Simulation summary

c-Si, defect pair of Zn at a substitutional site and a Fe interstitial defect, charge -1, spin 3/2, about C3v symmetry, nucleus: Si with 4 Si at 2.35 to 2.39 Å and 1 Fe at 2.80 Å, 2.8 Å from the atom with the most spin, mean of 3 alike | hybrid DFT (HSE06) | ∫(ρ↑ − ρ↓) dV over the atom's Voronoi cell -0.023 electrons | Ns↑ − Ns↓ in the atom's PAW sphere 0.002 electrons | p-orbital spin population in the atom's PAW sphere -0.011 electrons | d contribution to the site's PAW-sphere spin magnetisation 0.002 electrons